crystal; symmetry; system; functional; remark; result
SnSiO4; #109; +2.4% biaxial strain in the (001) plane; PBEsol; -; mean atomic volume 10.4 A^3/atom
TiSn3S8; R-3m; -; PET-MAD-S 1.6 (machine-learned potential); without LO-TO splitting; highest-frequency Γ mode without LO–TO splitting 343 1/cm
Na2O; Fm-3m; +3% shear strain between [001] and [110]; PBEsol; -; "average nearest-neighbor distance 2.365 Å; shortest center-to-vertex distance in the O coordination polyhedron 2.365 Å; largest O–ligand distance in the first coordination shell 2.425 Å"
InGaAl4Sb6; #156; -; r²SCAN+D3(BJ); -; conduction-band effective mass 0.07 mₑ